Simulation summary

| Compound | Space group | Case | experimental value | Method | Remark | Result |
|---|---|---|---|---|---|---|
| scheelite strontium tungsten oxide | - | at 300 K | thermal conductivity 3 W/(m K) (single crystal, 298 K) | DFT (r2SCAN) | - | phonon thermal conductivity (κ_ph) 3.1 W/(m·K); monoisotopic lattice thermal conductivity 3.1 W/(m·K); lattice thermal conductivity at a grain size of 100 nm 2.4 W/(m·K); lattice thermal diffusivity α_L 1.4 mm²/s; heat capacity at constant volume (C_v) 2.16 MJ/(m³ K); anharmonic phonon linewidth as a percentage of phonon frequency (weighted by heat capacity) 2.2 |
| Sr2LuNbO6 | P21/c | electrons | - | HSE06 + SOC | - | absolute Seebeck coefficient S(T = 600 K) at doping level N = 1e+18 cm⁻³ -698 μV/K; absolute Seebeck coefficient S(T = 600 K) at doping level N = 1e+19 cm⁻³ -501 μV/K; absolute Seebeck coefficient S(T = 600 K) at doping level N = 1e+20 cm⁻³ -315 μV/K; absolute Seebeck coefficient S(T = 600 K) at doping level N = 1e+21 cm⁻³ -152 μV/K |
| Cu2MgSn3S8 | No. 166 | - | - | DFT (r2SCAN) | - | single-axis rms displacement u_rms (Cu, 298 K) 0.140 Å; single-axis rms displacement u_rms (Mg, 298 K) 0.100 Å; single-axis rms displacement u_rms (Sn, 298 K) 0.088 Å; single-axis rms displacement u_rms (S, 298 K) 0.086 Å |
| LiLa2HO3 | Immm | electrons | - | HSE06 + SOC | - | absolute Seebeck coefficient S(T = 300 K) at doping level N = 1e+18 cm⁻³ -500 μV/K; absolute Seebeck coefficient S(T = 300 K) at doping level N = 1e+19 cm⁻³ -304 μV/K; absolute Seebeck coefficient S(T = 300 K) at doping level N = 1e+20 cm⁻³ -131 μV/K; absolute Seebeck coefficient S(T = 300 K) at doping level N = 1e+21 cm⁻³ -24 μV/K |
| NiCr2Se4 | No. 12 | - | - | DFT (r2SCAN) | - | calculated E_gap 0.25 eV |
| LaSc3S6 | No. 11 | - | - | DFT (r2SCAN) | - | average self-force constant of La 134 N/m; average self-force constant of Sc 121 N/m; average self-force constant of S 112 N/m |
| YSc(AsO4)2 | No. 119 | at 600 K | - | DFT (r2SCAN) | - | median free path ℓ of the phonons that carry heat 12 nm; thermal-conductivity-weighted median phonon group velocity 3.5 km s⁻¹; median lifetime of the phonons responsible for heat conduction 3.0 ps |
| SnGeS2 | No. 26 | free carriers (electrons) | - | r2SCAN + SOC | The undoped crystal's own electrons and holes change the coefficient by 10 μV/K or more up to 10¹⁸ per cm³ at 900 K, and the second set's often at heavier doping and lower temperature too. Those values hang on the gap, and on giving electrons and holes the same relaxation time. r2SCAN usually makes a gap too narrow. HSE06 gives these bands a gap of 1.28 eV | (S²σ/τ)_max at T = 300 K subject to abs(S) ≥ 100 μV/K 8.2 ×10¹⁰ W/(m K² s); (S²σ/τ)_max at T = 600 K subject to abs(S) ≥ 100 μV/K 30 ×10¹⁰ W/(m K² s) |